Calculated properties

Calculations on Cs2OsCl6 [Fm-3m] with MACE-MPA-0 (machine-learned potential) yield a lowest q = 0 optical phonon frequency ν_opt (minus sign if imaginary) of 40.53 cm^-1.
Calculations on the (100) surface of K2CdGeSe4 [I-42m] (11.9 Å film) with HISS yield a calculated lowest direct bandgap of 3.335 eV.
Calculations on a film, in (100) orientation, of ordered Cd0.5Hg0.5S (~10 Å thick ({110} of the parent cubic lattice)) with TASK yield a calculated lowest direct bandgap of 1.899 eV.
With PBEsol, we obtain for Pb6S5Te [P2/m] a ΔHf of -0.5 eV atom⁻¹.
With MS-PBEl, we obtain for a (110)-oriented surface of ordered Sr2.5Ca0.5Zn2 [P4/mmm] (10.9 Å slab) (remark: doubtful: it includes the strain energy of another functional's geometry) a surface energy σ of 0.5 J m-2.
Calculations on Mn at the Rh position (MnRh) in KRhTe2 [R-3m] (site fraction 1/7) with r²SCAN yield an a-axis length of 4.117 Å, a c-axis lattice parameter of 23.35 Å, an average nearest-neighbor distance at the 6-coordinate dopant site of 2.836 Å and a ΔV/V (per-atom volumes) of 1.417 %.
With HSE06, we obtain for a (10-10)-oriented surface of WCo5 [P-62m] (3.8 Å slab) (remark: doubtful: the run may have ended in a false, metastable or unconverged electronic or spin state) an E_vac − EF of 4.3 eV.
Calculations on CuAgB2C8N8 [F-43m] with WC (remark: doubtful: it includes the strain energy of another functional's geometry) yield a ΔE_mix vs. P-43m CuBC4N4 and P-43m AgBC4N4 of 23.25 meV per atom.
Calculations on a (001)-oriented surface of V2NiSi2 [C2/m] (7.6 Å slab) with PBEsol yield a surface energy σ of 2.7 J m-2.
Calculations on a (010)-oriented surface of TiCo3Al2 [Cmmm] (6.1 Å slab) with PBEsol yield an E_vac − EF of 4.7 eV.
With HSE06, we obtain for the (11-20) surface of YPd2ZnGa2 [P-3m1] (6.4 Å film) (remark: doubtful: it includes the strain energy of another functional's geometry) a surface energy σ of 1.3 J m-2.
Calculations on indium(II) sulfide [Pnnm] with HSE06 yield a calculated max. energy gap near EF of 2.206 eV and a calculated energy separation between the highest filled and lowest empty states of 2.206 eV. Experiment gives it a band gap of 1.9 eV (orthorhombic).